{"compound": "BaSr3Mg2As2P2", "space_group": "Cm", "method": "PET-OMAD-S (machine-learned potential)", "K_0 [GPa]": 41}
{"compound": "Ca4BaTe5", "space_group": "I4/mmm", "system": "on the lattice of Ca4PbTe5", "method": "DFT (r2SCAN)", "static dielectric constant": 11.9}